r2SCAN+rVV10 run on a shorted capacitor of polar (Pca21) Hf0.5Zr0.5O2 (001) between RuAl(110) electrodes, 8 cation planes thick, ordered alloy, CsCl-type RuAl strained to fit the film, abrupt single-domain model, polarization counted from cubic fluorite, with 1/2 O removed for each outermost cation at its top interface, polarized away from the top interface, planes counted from the interface that the polarization points away from (remark: not checked against measurements) finished: average atoms-in-molecules (AIM) charge per cation in cation layer 7 = 2.66 e, average atoms-in-molecules (AIM) charge per cation in cation layer 8 = 2.34 e
LAK ΔSCF on r2SCAN geometries run on amorphous In-Ga-Zn oxide (In:Ga:Zn = 2:1:2), O atom (of those within 4 Å) whose 1s level changes most at an O vacancy holding one H (charge -1; with two electrons trapped on metals) (remark: not checked against measurements; a learned potential made the glass; without the cell's charged background, about 0.2 eV higher per unit of positive charge; most sites may ionize in a larger cell; some sites aren't minima in HSE06; some sites include a lasting rearrangement of the glass; most sites are probably less stable than at charge +1) finished: mean core-level binding-energy shift ΔE_B of O 1s (3 sites bonded to 1 In and 3 Zn, zero at the O average of the defect-free film) = -0.56 eV
DFT (r2SCAN) run on hexagonal Ti2AlC (P6_3/mmc, hexagonal), substitutional magnesium on the aluminum site (remark: not checked against measurements) finished: heat of solution of magnesium (references: bulk Mg and bulk Al) = 1.23 eV
r2SCAN ΔSCF run on Mo(110)/a-SiO2/Mo(110) stack with 1.8 extra O atoms per nm², O atom (bonded to 2 Si at 1.62 Å and 1 La at 2.91 Å; bonded to the added La; 3.8 Å into the amorphous SiO2 from the electrode's outer plane) at La on Mo's site (1.6 Å into the amorphous SiO2 from the electrode's outer plane) in a stack (remark: atoms' shifts narrowly missed their lab check; one small model of the interface; the stack has a lower, rebuilt form; includes a wider rearrangement of the stack; atoms move off their sites; the shift's zero is unsure by a few tenths of an eV) finished: shift in the oxygen 1s core-electron binding energy from its mean between 3 and 5.5 Å from the metal in defect-free amorphous SiO2 = 0.68 eV
DFT-PBEsol run on vacancy-mediated diffusion of substitutional Ni paired with a vacancy on the Al sublattice along the Σ3 (111)[1-10] symmetric tilt boundary of CsCl-type IrAl (remark: not checked against measurements) finished: energy of the defect at the boundary minus that of the same defect in bulk IrAl = 2.44 eV
r2SCAN+rVV10 run on previously adsorbate-free (110) face of rutile-structure GeO2 in which 2 bromine atoms take the place of each of 5.6 oxygen atoms per nm², removal of one surface atom as GeBr4(g), 1.07 nm² slab cell (remark: not checked against measurements; a rebuilt layer, which a real surface needn't reach; an upper bound; sensitive to the slab's thickness) finished: energy required for removal at the least strongly held site found, any ligands being taken from the surface = 1.14 eV
DFT (r2SCAN) run on amorphous InGaZnO_x (In/Ga/Zn molar ratio 5/1/3), O atom (bonded to 1 In and 2 Zn; to 1 In and 3 Zn without the defect; 3.22 Å from the defect) at an O vacancy with one H 3.8 Å away (charge -1; as H on metal; the missing O was bonded to 1 Ga and 2 Zn; the metals nearest to the vacant site are In at 1.6 Å, In at 1.8 Å, Zn at 1.9 Å, Zn at 3.5 Å and In at 3.6 Å) (remark: not checked against measurements; a learned potential made the glass; it may ionize in a larger cell; metals trap two of the electrons, and in HSE06 such forms are almost never as stable as charge +1; without the cell's charged background, about 0.2 eV higher per unit of positive charge; with the core hole its sign may differ) finished: initial-state chemical shift of the O 1s binding energy from its mean in the defect-free film = -0.38 eV, defect-induced initial-state shift in the O 1s binding energy of the same atom = -0.21 eV
DFT (r2SCAN) run on cubic zinc sulfide, pair made of substitutional chlorine on the sulfur site and the hydrogen interstitial, charge 0, C2v symmetry, local vibrational mode: the 2nd highest of 4, a bend or wag of H across its bonds to Zn and Zn finished: fractional contribution of the defect's hydrogen atom to the kinetic energy of the mode = 0.97, fractional contribution of the defect's chlorine atom to the kinetic energy of the mode = 0.02, vibration angle of the defect's H atom from a ⟨100⟩ direction = 0 degrees